{"formula": "Zr12MnAu3", "sg": "No. 202", "xc": "PBEsol", "volume [Å3/atom]": 20.0}